First-principles data

formula & space group & case & method & result \\
\hline
B₆MoZr₂ & P6/mmm, #191 & neutral native B interstitial, 27-atom cell & LAK & density of states within about 0.4 eV of the Fermi level 0.318 states/eV per atom \\
CuPtTaZn & F4̄3m, #216 & Ni-on-Pt substitution, 1 in 8 & LDA & density of states within about 0.4 eV of the Fermi level 0.407 states/eV per atom \\
Nb4VN5 & P-6m2 & neutral V vacancy, 40-atom cell & PBEsol & density of states within about 0.4 eV of the Fermi level 0.286 states/eV per atom; spin polarisation near the Fermi level 15.22 %; net spin moment of the cell 1.411 μB; largest spin moment on one atom 0.364 μB \\
Al₂ScSi & I4̄m2, #119 & - & LDA & density of states within about 0.4 eV of the Fermi level 0.367 states/eV per atom \\
L21 AlCo₂Mn & - & Ni-on-Mn substitution, 1 in 8 & r2SCAN & density of states within about 0.4 eV of the Fermi level 0.742 states/eV per atom; spin polarisation near the Fermi level 9.53 %; net spin moment of the cell 32.1 μB; largest spin moment on one atom 2.943 μB \\
RhTi₂ & I4/mmm, #139 & Na-on-Ti substitution, 1 in 18 & r2SCAN & density of states within about 0.4 eV of the Fermi level 0.756 states/eV per atom \\
ScZrRuIr & F-43m & - & AM05 & density of states within about 0.4 eV of the Fermi level 0.346 states/eV per atom \\
Fe₃MnN₄ & I4̄2m, #121 & neutral B in an interstitial position, 32-atom cell & r2SCAN & density of states within about 0.4 eV of the Fermi level 0.563 states/eV per atom \\
CuK₂N₆O₁₂Pb & Fmmm, #69 & - & HSE06 & density of states within about 0.4 eV of the Fermi level 0.000 states/eV per atom; largest spin moment on one atom 0.677 μB \\
O₄TiW & I4₁md, #109 & - & HSE06 & density of states within about 0.4 eV of the Fermi level 0.386 states/eV per atom \\
AuNiV₂ & P4/mmm, #123 & neutral antisite vanadium on the Au sublattice, 32-atom cell & HSE06 & density of states within about 0.4 eV of the Fermi level 0.658 states/eV per atom \\
FeInRh₂ & Fm3̄m, #225 & Ag-on-Rh substitution, 1 in 16 & r2SCAN & density of states within about 0.4 eV of the Fermi level 0.728 states/eV per atom; spin polarisation near the Fermi level -52.41 %; net spin moment of the cell 36.5 μB; largest spin moment on one atom 3.510 μB \\
MgIrAgIn & F-43m & Pt substituting for Ag, 1 in 8 & HSE06 & density of states within about 0.4 eV of the Fermi level 0.318 states/eV per atom \\
tetragonal Be₁₂Ti & - & - & PBEsol & density of states within about 0.4 eV of the Fermi level 0.205 states/eV per atom \\
Al₂NbTi & P4/mmm, #123 & neutral vacancy on the Al sublattice, 32-atom cell & r2SCAN & density of states within about 0.4 eV of the Fermi level 0.602 states/eV per atom \\
Ni₉Si₂Zn & P4/mmm, #123 & - & r²SCAN+rVV10 & density of states within about 0.4 eV of the Fermi level 0.638 states/eV per atom; spin polarisation near the Fermi level -43.56 %; largest spin moment on one atom 0.478 μB \\